Simulation summary

Crystal; Space group; Case; Theory; Remark; Result
Rb2Cu2TiS4; P4_2/mcm; Sb incorporated on the Ti sublattice, 1 in every 4 substituted; r²SCAN+rVV10; doubtful; "total magnetization of the cell 0.333 Bohr magnetons; maximum site-projected spin moment 0.092 Bohr magnetons"
1T-tin diselenide; -; vanadium incorporated on the Sn sublattice, doped with 11.1% vanadium; r²SCAN+rVV10; doubtful: the moment doesn't fit the electron count, so bands are partly filled on this k-mesh; "total magnetization of the cell 1.153 Bohr magnetons; maximum site-projected spin moment 1.546 Bohr magnetons"
KHg2AlS4; I222; neutral Hg-on-Al antisite, 32-atom cell; r²SCAN+rVV10; -; "total magnetization of the cell 0.958 Bohr magnetons; maximum site-projected spin moment 0.135 Bohr magnetons"
Ba2CaUO6; P2_1/c; neutral antisite Ba on the U sublattice, 40-atom simulation cell; GGA-PBEsol; -; "total magnetization of the cell 2.053 Bohr magnetons; maximum site-projected spin moment 0.342 Bohr magnetons"
Rb2Ba3Cu2Sb2S10; C2/m; neutral H interstitial, 38-atom cell; r²SCAN+D3(BJ)-ATM; -; "total magnetization of the cell 0.996 Bohr magnetons; maximum site-projected spin moment 0.140 Bohr magnetons"
Ca4TiN4; P-1; Bi incorporated on the Ti sublattice, 1 in every 4 substituted; r²SCAN; -; "total magnetization of the cell 1 Bohr magnetons; maximum site-projected spin moment 0.386 Bohr magnetons"
Tl4PbTe3; I4/mcm; Sb incorporated on the Te sublattice (10-fold site), doped with 16.7% antimony; optB88-vdW; doubtful: the moment doesn't fit the electron count, so bands are partly filled on this k-mesh; "total magnetization of the cell 0.582 Bohr magnetons; maximum site-projected spin moment 0.111 Bohr magnetons"
Cd6Zn2S2AsSe5; P3m1; two widely spaced dopants; GGA-PBEsol; doubtful; "total magnetization of the cell 0.179 Bohr magnetons; maximum site-projected spin moment 0.027 Bohr magnetons; defect pairing energy (negative when pairing is favourable) 0.033 eV"
wurtz-kesterite Li2CoSnS4; -; Ni incorporated on the Li sublattice (site 2 of 2), 1 in every 8 substituted; r²SCAN+rVV10; -; "total magnetization of the cell 13 Bohr magnetons; maximum site-projected spin moment 2.396 Bohr magnetons"
FeIr3Rh12; P4/mmm; -; r²SCAN; -; "total magnetization of the cell 4.189 Bohr magnetons; maximum site-projected spin moment 3.414 Bohr magnetons"
orthorhombic vanadium(V) oxide; Pmmn; Mn incorporated on the vanadium sublattice, doped with 25% manganese; LDA; -; "total magnetization of the cell 1.939 Bohr magnetons; maximum site-projected spin moment 1.749 Bohr magnetons"
ilmenite-type ZnTiO3; R-3; Ag substituting for Zn, 1 in 8; vdW-DF-cx+U; -; "total magnetization of the cell 0.999 Bohr magnetons; maximum site-projected spin moment 0.416 Bohr magnetons"